Calculated properties

YNi2CuGa4(11-20) slab [R-3m, #166], 4.1 Å slab by vdW-DF2 => electronic density of states near the Fermi level (within about 0.2 eV) 0.660 states/eV per atom
IrAu2Zn5(100) slab [I4/mmm, #139], 10.0 Å slab by HSE06 => electronic density of states near the Fermi level (within about 0.2 eV) 0.205 states/eV per atom